According to PET-OMat-S (machine-learned potential), TaW3Si8 (C2/m) has an E_f of -0.35 eV atom⁻¹.

According to r2SCAN, NiCu₄ (I4/m) has an E_f of 0.02 eV atom⁻¹.

According to LDA, Sn₄S₂OSe₃Te₂ (Pm) (remark: doubtful: it includes the strain energy of another functional's geometry) has an E_f of -0.38 eV atom⁻¹.

At the r2SCAN level, Zr₃MoRu₂Si₃ (Amm2) shows an E_f of -0.93 eV atom⁻¹.

According to r2SCAN, Nb₃Mo₂CrC₅N (Cm) (remark: not the ground state; doubtful: it includes the strain energy of another functional's geometry) has an E_f of -0.21 eV atom⁻¹.

At the r2SCAN level, WCoPt (Imm2) shows an E_f of -0.05 eV atom⁻¹.

At the HSE06 level, Hf₆Re₂WPt₃ (Cmmm) shows an E_f of -0.78 eV atom⁻¹.

At the r2SCAN level, TiNi₁₂Sb₃ (P4/mmm) shows an E_f of -0.18 eV atom⁻¹.

According to PET-OMat-S (machine-learned potential), Ni4Bi2Sb2As3P (P1) has an E_f of -0.14 eV atom⁻¹.

According to r²SCAN+D3(BJ), Hf₃Pt₂Se₁₀ (C2/m) has an E_f of -1.08 eV atom⁻¹.

Experimentally, HgSe (F-43m) has a formation enthalpy of -59.413 kJ/mol, or -0.30789 eV/atom (sphalerite, 298 K). According to MS-B86bl, zinc-blende HgSe (F-43m) has an E_f of -0.18 eV atom⁻¹.

According to PBEsol, LaYSeS (R3m) has an E_f of -2.09 eV atom⁻¹.

According to TM, SrCaPtAl (R3m) (remark: doubtful: it includes the strain energy of another functional's geometry) has an E_f of -0.52 eV atom⁻¹.

According to r²SCAN+rVV10, CoNiCu₆ (P3m1) (remark: doubtful: it includes the strain energy of another functional's geometry) has an E_f of 0.05 eV atom⁻¹.

At the PET-MAD-S 1.6+D3(BJ) (machine-learned potential) level, In₄GaP₅ (I-4) shows an E_f of -0.38 eV atom⁻¹.

According to HSE06, SnSeO₅ (C2/c) has an E_f of -0.99 eV atom⁻¹.

According to MACE-MPA-0 (machine-learned potential), RuRhFe₂P₄ (Pm) has an E_f of -0.58 eV atom⁻¹.

At the r2SCAN level, BaSrScTiO₆ (F-43m) shows an E_f of -3.25 eV atom⁻¹.

According to HSE06, Ba8CuGa2 (C2/m) has an E_f of -0.12 eV atom⁻¹.

According to SCAN, BaIrPtO6 (P312) (remark: doubtful: it includes the strain energy of another functional's geometry) has an E_f of -1.35 eV atom⁻¹.

According to WC, NaSrRhF₆ (P312) (remark: doubtful: it includes the strain energy of another functional's geometry) has an E_f of -2.84 eV atom⁻¹.

At the r2SCAN level, V₂TiMoO₈ (Cmm2) shows an E_f of -2.66 eV atom⁻¹.

At the r2SCAN level, Nb2WGe6 (C222) shows an E_f of -0.16 eV atom⁻¹.

According to PBEsol, MgAuCu₂ (I4/mmm) has an E_f of -0.22 eV atom⁻¹.